Relaxed structures from a DFT study of C on P's site next to Cd on In's site in InP (F-43m)

They can include metastable forms, forms that only their symmetry keeps from distorting, and reference structures, such as a clean host or a free molecule. Many lattices were held, and may come from another functional. Learned potentials proposed many of the starting structures, and made any amorphous part.

A supercell with the defect (1 C, 1 Cd, 31 In and 31 P atoms, charge -1, net moment 1 μB), relaxed in r2SCAN:
64
Lattice="0 0 11.8134 0 11.8135 0 -11.8135 0 0" pbc="T T T"
In -5.888 0.021 0.001
In -5.89 5.907 0.002
In -8.881 8.843 0.007
In -2.951 8.84 0.003
In -2.799 3.095 0.156
In -0.134 5.743 0.163
C -1.622 4.572 1.335
P -10.37 1.513 1.446
P -4.392 1.51 1.463
P -7.385 4.432 1.475
P -10.37 7.344 1.469
P -4.388 7.341 1.498
P -7.38 10.335 1.475
P -1.479 10.337 1.477
In -2.798 5.749 2.813
In -8.893 0.032 2.916
In -5.895 2.958 2.947
Cd -0.043 3.004 2.904
In -5.886 8.846 2.943
In -2.963 0.01 2.958
In -8.865 5.917 2.963
In -0.008 8.845 2.951
P -7.398 1.488 4.418
P -1.508 1.516 4.391
P -4.393 4.442 4.396
P -10.37 4.462 4.395
P -1.49 7.342 4.399
P -7.377 7.395 4.431
P -4.434 10.334 4.432
P -10.35 10.351 4.417
In -5.919 0.013 5.896
In -0.039 0.036 5.871
In -2.963 2.949 5.897
In -8.893 2.991 5.874
In -11.808 5.913 5.901
In -5.888 5.905 5.885
In -2.949 8.843 5.888
In -8.875 8.872 5.895
P -10.349 1.488 7.369
P -4.434 1.476 7.388
P -7.379 4.432 7.385
P -1.478 4.429 7.384
P -10.337 7.388 7.39
P -4.424 7.378 7.39
P -7.388 10.34 7.379
P -1.476 10.334 7.385
In -8.872 0.011 8.848
In -2.948 0.017 8.878
In -5.885 2.965 8.876
In -0.007 2.954 8.875
In -8.881 5.898 8.878
In -2.95 5.904 8.88
In -0.01 8.84 8.88
In -5.913 8.863 8.856
P -7.376 1.476 10.326
P -7.382 7.378 10.342
P -10.337 10.332 10.332
P -4.424 10.33 10.341
P -1.49 1.507 10.379
P -10.37 4.437 10.377
P -4.388 4.412 10.38
P -1.454 7.337 10.384
In -11.806 0.007 11.809
In -8.863 2.944 11.804

A supercell with the defect (1 C, 1 Cd, 31 In and 31 P atoms, charge -1, net moment 1 μB), relaxed in PBEsol:
64
Lattice="0 0 11.8134 0 11.8135 0 -11.8135 0 0" pbc="T T T"
In -11.789 0.028 0.016
In -5.88 0.028 0.013
In -8.889 2.931 0.011
In -5.888 5.899 0.008
In -8.888 8.833 0.015
In -2.949 8.841 0.008
In -2.763 3.145 0.191
In -0.192 5.717 0.19
C -1.523 4.476 1.43
P -10.398 1.541 1.506
P -4.377 1.525 1.46
P -7.394 4.431 1.476
P -10.386 7.331 1.462
P -4.391 7.343 1.497
P -7.384 10.339 1.472
P -1.478 10.344 1.477
Cd -0.211 3.165 2.741
In -2.763 5.715 2.762
In -8.895 0.038 2.921
In -5.888 2.958 2.948
In -5.888 8.844 2.943
In -2.941 0.029 2.975
In -8.889 5.895 2.977
In -0.006 8.84 2.952
P -7.392 1.486 4.421
P -1.449 1.54 4.365
P -10.399 4.401 4.367
P -4.376 4.446 4.382
P -1.493 7.328 4.383
P -7.381 7.385 4.425
P -10.346 10.348 4.419
P -4.43 10.335 4.425
In -5.909 0.006 5.9
In -0.033 0.038 5.868
In -2.94 2.931 5.877
In -8.895 2.986 5.869
In -11.79 5.891 5.879
In -5.879 5.894 5.879
In -2.938 8.835 5.879
In -8.87 8.861 5.899
P -10.347 1.488 7.372
P -4.43 1.481 7.385
P -7.384 4.435 7.381
P -1.478 4.43 7.376
P -10.343 7.384 7.387
P -4.424 7.38 7.382
P -7.388 10.339 7.382
P -1.478 10.339 7.381
In -8.87 0.009 8.859
In -2.937 0.027 8.886
In -5.887 2.964 8.876
In -0.006 2.955 8.879
In -8.887 5.893 8.887
In -2.95 5.899 8.879
In -0.012 8.841 8.879
In -5.904 8.858 8.863
P -7.38 1.483 10.335
P -7.384 7.378 10.342
P -10.342 10.333 10.337
P -4.424 10.338 10.341
P -1.492 1.523 10.392
P -10.386 4.446 10.389
P -4.391 4.41 10.377
P -1.46 7.343 10.377

A supercell with the defect (1 C, 1 Cd, 31 In and 31 P atoms, charge -1, net moment 1 μB), relaxed in RPBE:
64
Lattice="0 0 11.8134 0 11.8135 0 -11.8135 0 0" pbc="T T T"
In -11.79 0.026 0.014
In -5.881 0.027 0.012
In -8.887 2.932 0.01
In -5.888 5.899 0.007
In -8.887 8.834 0.015
In -2.949 8.842 0.009
In -2.771 3.136 0.186
In -0.184 5.72 0.184
C -1.533 4.484 1.422
P -10.394 1.536 1.501
P -4.381 1.523 1.459
P -7.394 4.432 1.476
P -10.384 7.332 1.459
P -4.392 7.344 1.498
P -7.384 10.339 1.472
P -1.478 10.344 1.477
Cd -0.206 3.161 2.746
In -2.77 5.721 2.771
In -8.895 0.037 2.921
In -5.89 2.96 2.949
In -5.889 8.844 2.942
In -2.942 0.029 2.974
In -8.888 5.898 2.977
In -0.006 8.841 2.951
P -7.391 1.485 4.421
P -1.451 1.537 4.37
P -10.394 4.404 4.371
P -4.38 4.448 4.385
P -1.494 7.33 4.386
P -7.38 7.387 4.427
P -10.346 10.347 4.42
P -4.431 10.334 4.425
In -5.909 0.006 5.9
In -0.032 0.037 5.869
In -2.942 2.933 5.879
In -8.894 2.984 5.87
In -11.789 5.893 5.881
In -5.882 5.894 5.88
In -2.939 8.835 5.879
In -8.869 8.864 5.9
P -10.346 1.486 7.374
P -4.43 1.481 7.386
P -7.384 4.434 7.382
P -1.478 4.43 7.377
P -10.341 7.385 7.388
P -4.424 7.379 7.383
P -7.385 10.338 7.383
P -1.479 10.338 7.381
In -8.87 0.006 8.858
In -2.938 0.026 8.883
In -5.888 2.964 8.877
In -0.006 2.955 8.88
In -8.886 5.893 8.885
In -2.949 5.9 8.878
In -0.013 8.842 8.879
In -5.902 8.858 8.864
P -7.38 1.481 10.334
P -7.383 7.378 10.342
P -10.341 10.332 10.336
P -4.423 10.337 10.341
P -1.495 1.52 10.39
P -10.382 4.447 10.386
P -4.391 4.409 10.376
P -1.458 7.344 10.377
